DFT results

With DFT (r2SCAN), we obtain for the neutral Ga vacancy (V_Ga) (site 1 of 2) in ScInGa₂O₆ (R3) (40-atom cell, μ_i = μ_i(pure element)) a defect formation enthalpy ΔH_f of 9.37 eV.
Calculations on a neutral Se-on-S antisite (site 3 of 3) in Pb3S2Se (P-1) (36-atom cell, from the pure elements) with DFT (r2SCAN) yield a defect formation enthalpy ΔH_f of 0.03 eV.
Calculations on the neutral As vacancy (V_As) (site 2 of 5) in ordered In₀.₄Ga₀.₆As (Cm) (40-atom cell, μ_i = μ_i(pure element)) with PW91 (remark: doubtful: it includes the strain energy of another functional's geometry) yield a defect formation enthalpy ΔH_f of 1.55 eV.
With DFT (r2SCAN), we obtain for a neutral Ti vacancy in TiO2 (C2221) (36-atom cell, O-rich) a defect formation enthalpy ΔH_f of 6.03 eV.
With DFT (PBEsol), we obtain for the neutral Se vacancy (V_Se) (next to 4 Cd) in ordered Mg₀.₂₅Cd₀.₇₅Se₀.₅Te₀.₅ (Pm) (32-atom cell, μ_i = μ_i(pure element)) a defect formation enthalpy ΔH_f of 2.66 eV.
Calculations on a neutral Bi interstitial in Bi4S3Te3 (P-1) (30-atom cell, from the pure elements) with r2SCAN+D3(BJ)-ATM (remark: doubtful: it includes the strain energy of another functional's geometry) yield a defect formation enthalpy ΔH_f of 1.93 eV.
Calculations on the neutral S vacancy (V_S) in a sheet of ZrS₂ (supercell size: 36 atoms, chemical potential limit: Zr-rich) with MACE-MPA-0 (machine-learned potential) yield a defect formation enthalpy ΔH_f of -0.18 eV.
Calculations on the neutral Te vacancy (V_Te) in melonite (NiTe₂) (supercell size: 27 atoms, chemical potential limit: Te-rich) with PET-OMat-S (machine-learned potential) (remark: doubtful: it includes the strain energy of another functional's geometry) yield a defect formation enthalpy ΔH_f of 0.89 eV.
With MACE-MPA-0 (machine-learned potential), we obtain for a neutral N vacancy (site 7 of 8) in GeSi5N8 (Pm) (28-atom cell, from the pure elements) a defect formation enthalpy ΔH_f of 2.85 eV.
Calculations on a neutral N interstitial (Nᵢ) in wurtzite AlN (supercell size: 36 atoms, chemical potential limit: N-rich) with RPBE (remark: doubtful: it includes the strain energy of another functional's geometry) yield a defect formation enthalpy ΔH_f of 4.99 eV.
Calculations on a neutral Zr vacancy (site 2 of 2) in ZrC (R3m) (28-atom cell, C-rich) with DFT-LDA (remark: doubtful: it includes the strain energy of another functional's geometry) yield a defect formation enthalpy ΔH_f of 5.57 eV.
Calculations on a neutral As interstitial (Asᵢ) in ordered In₀.₅Al₀.₅P₀.₅As₀.₅ (R3m) (-1.5% biaxial strain in the (0001) plane of the ordered structure, 28-atom supercell, referenced to the pure elements) with DFT (PBEsol) yield a defect formation enthalpy ΔH_f of 2.56 eV.